According to a collision-limit estimate on ωB97M(2)//PBE0-D3(BJ), the gas-phase reaction Hf(NEt2)(OMe)3 → Hf(OMe)3 + NEt2 (remark: not checked against measurements) has an upper limit of log10 k∞ (k∞ in s⁻¹) at 200 °C of -21.4, an upper limit of log10 k∞ (k∞ in s⁻¹) at 300 °C of -14.1 and an upper limit of log10 k∞ (k∞ in s⁻¹) at 400 °C of -9.0.

At the level of a collision-limit estimate on r²SCAN-D4//PBE0-D3(BJ), the gas-phase reaction ZrCpF3 → ZrCpF2 + F (remark: not checked against measurements) shows an upper limit of log10 k∞ (k∞ in s⁻¹) at 200 °C of -52.0, an upper limit of log10 k∞ (k∞ in s⁻¹) at 300 °C of -40.0 and an upper limit of log10 k∞ (k∞ in s⁻¹) at 400 °C of -31.6.

According to a collision-limit estimate on ωB97M-V//PBE0-D3(BJ), the gas-phase reaction Al(SiH3)3 → Al(SiH3)2 + SiH3 (remark: not checked against measurements) has an upper limit of log10 k∞ (k∞ in s⁻¹) at 200 °C of -13.0, an upper limit of log10 k∞ (k∞ in s⁻¹) at 300 °C of -7.6 and an upper limit of log10 k∞ (k∞ in s⁻¹) at 400 °C of -3.7.

At the level of a collision-limit estimate on PBE0-D3(BJ), the gas-phase reaction GaMe2(SiCl3) → GaMe2 + SiCl3 (remark: not checked against measurements) shows an upper limit of log10 k∞ (k∞ in s⁻¹) at 200 °C of -13.6, an upper limit of log10 k∞ (k∞ in s⁻¹) at 300 °C of -7.9 and an upper limit of log10 k∞ (k∞ in s⁻¹) at 400 °C of -4.0.

According to a collision-limit estimate on r²SCAN-D4//PBE0-D3(BJ), the gas-phase reaction MgCp(SiH3) → MgCp + SiH3 (remark: not checked against measurements) has an upper limit of log10 k∞ (k∞ in s⁻¹) at 200 °C of -8.6, an upper limit of log10 k∞ (k∞ in s⁻¹) at 300 °C of -4.0 and an upper limit of log10 k∞ (k∞ in s⁻¹) at 400 °C of -0.8.